First-principles data

Formula; Space group; Case; Method; Remark; Substitution energy [eV]
NbWS2Se2; P-6m2; V substituting for Nb, 1 in 4; LDA; doubtful: it includes the strain energy of another functional's geometry; 0.32
LiAsSe2; C2/m; P substituting for As, 1 in 8; r²SCAN+D3(BJ); -; 0.23
Al6 Pt2 Ti1; C2/m; Zn at the Al position (Zn_Al) (4-fold site), 1 in 24; r2SCAN; doubtful: it includes the strain energy of another functional's geometry; 0.80
Ir1 Pt3 Si4; Pm; Ni at the Ir position (Ni_Ir), 1 in 4; PET-OMat-S (machine-learned potential); -; 0.68
GaAlN2; P3m1; O substituting for N (next to 3 Al and 1 Ga), 1 in 18; PBE; doubtful: it includes the strain energy of another functional's geometry; -0.58
Se4 Sn1 Zr1; P3̄m1; Bi at the Sn position (Bi_Sn), 1 in 4; r²SCAN+D3(BJ); -; 1.07
TiZrCN; R3m; P substituting for C, 1 in 7; PET-OMAD-S (machine-learned potential); -; 0.84
RuIr3O8; Cmmm; Nb substituting for Ir (site 1 of 2), 1 in 6; MACE-MPA-0 (machine-learned potential); -; -4.89
Mo1 O6 W1; P4mm; Ta at the W position (Ta_W), 1 in 4; r2SCAN; doubtful: it includes the strain energy of another functional's geometry; -0.51
Br6 Cs2 Se1; Fm3̄m; Ba at the Cs position (Ba_Cs), 1 in 8; PET-MAD-S 1.6 (machine-learned potential); -; -2.31
S3 Se5 W4; Cm; Bi at the S position (Bi_S) (site 1 of 3), 1 in 6; r²SCAN+D3(BJ)-ATM; doubtful: it includes the strain energy of another functional's geometry; 3.20
B1 N2 Na3; P2₁/c; Ge at the B position (Ge_B), 1 in 4; MACE-MPA-0 (machine-learned potential); -; 3.29
Si4 Ti1 Zr1; F222; Hf at the Zr position (Hf_Zr), 1 in 6; r2SCAN; -; 0.07
BC8 Si; -; Al on a lattice site (Al_Si), 1 in 32; LDA; doubtful: it includes the strain energy of another functional's geometry; 0.43
Mo1 N1; P6₃/mmc; O at the N position (O_N), 1 in 16; WC; doubtful: it includes the strain energy of another functional's geometry; -0.16
SrCaTi2O6; I-42m; Pb substituting for Sr, 1 in 4; r2SCAN; -; 4.72